According to r2SCAN, BeMgSe$_2$ (Cm, monoclinic) (remark: signs depend on the cell's orientation) has a r$_{11}$ of 0.27 pm/V and a r$_{13}$ of -0.11 pm/V.

At the r2SCAN level, Al$_4$InCuS$_8$ (R3m, rhombohedral) (remark: signs depend on the cell's orientation) shows a r$_{33}$ of 0.31 pm/V.